{"compound": "Nd6CO7", "space_group": "P312, #149", "method": "DFT (r2SCAN)", "remark": "4f moments left out", "net spin moment [μB per atom]": 0.00}
{"compound": "Bi3In2Ga3O12", "space_group": "Ia-3d, #230", "method": "DFT (r2SCAN)", "net spin moment [μB per atom]": 0.00}
{"compound": "Cu3O2", "space_group": "R-3m", "method": "DFT (r2SCAN)", "net spin moment [μB per atom]": 0.19}
{"compound": "Pt3Si", "space_group": "P4/nmm, #129", "method": "DFT (PBEsol)", "net spin moment [μB per atom]": 0.00}
{"compound": "CdZn15", "space_group": "P-6m2", "method": "DFT (r2SCAN)", "net spin moment [μB per atom]": 0.00}
{"compound": "w-BAs", "method": "r2SCANh", "net spin moment [μB per atom]": 0.00}
{"compound": "Ga7BN8", "space_group": "Cm", "method": "hybrid DFT (HSE06)", "net spin moment [μB per atom]": 0.00}
{"compound": "Zn15In2O18", "space_group": "Amm2, #38", "method": "DFT (r2SCAN)", "net spin moment [μB per atom]": 0.00}
{"compound": "Ti3Co4Sb3", "space_group": "Imm2", "method": "DFT (r2SCAN)", "net spin moment [μB per atom]": 0.30}
{"compound": "GeTeSe", "space_group": "P-4", "method": "r2SCAN+rVV10", "net spin moment [μB per atom]": 0.00}
{"compound": "Y2Rh6B", "space_group": "Fm-3m, #225", "method": "DFT (r2SCAN)", "net spin moment [μB per atom]": 0.00}
{"compound": "Au4In3Sb3", "space_group": "P3m1, #156", "method": "DFT (r2SCAN)", "net spin moment [μB per atom]": 0.00}
{"compound": "Mn11GaGe11O33(BO3)", "space_group": "P1, #1", "method": "r2SCANh", "remark": "the magnetic order is undecided", "net spin moment [μB per atom]": 0.08}
{"compound": "ZrTiZn4", "space_group": "F-43m, #216", "method": "DFT (r2SCAN)", "net spin moment [μB per atom]": 0.42}
{"compound": "Zr8N7", "space_group": "Fm-3m, #225", "method": "DFT (r2SCAN)", "net spin moment [μB per atom]": 0.00}
{"compound": "LaSc8Mg23", "space_group": "P4/mmm, #123", "method": "DFT (r2SCAN)", "net spin moment [μB per atom]": 0.00}
{"compound": "Ti3Ni4Si4", "space_group": "Immm, #71", "method": "DFT (r2SCAN)", "net spin moment [μB per atom]": 0.00}
{"compound": "RhTa7Nb7ReO40", "space_group": "Cm, #8", "method": "r2SCANh", "net spin moment [μB per atom]": 0.00}
{"compound": "LaMo6S8", "space_group": "R-3, #148", "method": "DFT (r2SCAN)", "net spin moment [μB per atom]": 0.00}
{"compound": "SrYPd6", "space_group": "P4/mmm, #123", "method": "DFT (r2SCAN)", "net spin moment [μB per atom]": 0.00}
{"compound": "TiWMn2", "space_group": "Fm-3m, #225", "method": "DFT (r2SCAN)", "net spin moment [μB per atom]": 0.00}
{"compound": "Y2ThGe2Te", "space_group": "Pmmn", "method": "DFT (r2SCAN)", "net spin moment [μB per atom]": 0.00}
{"compound": "Li2MgO2", "space_group": "Pmma, #51", "method": "hybrid DFT (HSE06)", "net spin moment [μB per atom]": 0.00}
{"compound": "KTa3W2Ru4As2", "space_group": "P4/mmm, #123", "method": "r2SCAN+rVV10", "net spin moment [μB per atom]": 0.00}
{"compound": "ZrBeSi", "space_group": "P63/mmc", "method": "DFT (r2SCAN)", "net spin moment [μB per atom]": 0.00}
{"compound": "CsCuSnS3", "space_group": "Pm, #6", "method": "r2SCAN+rVV10", "net spin moment [μB per atom]": 0.00}
{"compound": "Mg8AlSi7As16", "space_group": "P-4", "method": "DFT (r2SCAN)", "net spin moment [μB per atom]": 0.00}
{"compound": "Na2Sc2Hf5N8", "space_group": "P-3m1", "method": "DFT (r2SCAN)", "net spin moment [μB per atom]": 0.00}
{"compound": "Ba2SrLa5Ga12", "space_group": "Pmm2", "method": "r2SCAN+rVV10", "net spin moment [μB per atom]": 0.00}
{"compound": "Hf4ReOs3", "space_group": "Im-3m, #229", "method": "DFT (r2SCAN)", "net spin moment [μB per atom]": 0.00}
{"compound": "YSbTe", "space_group": "P4/nmm, #129", "method": "DFT (r2SCAN)", "net spin moment [μB per atom]": 0.00}
{"compound": "wolframite-type NiMoO4", "method": "r2SCAN+U", "net spin moment [μB per atom]": 0.00}